Calculated properties

formula & space group & system & theory & shortest O–Se bond length, q = 0 [Å] & shortest O–Pb bond length, q = -2 [Å] \\
\hline
rock-salt PbSe & Fm-3m & interstitial O & DD-RSH-CAM & 1.77 & 2.29 \\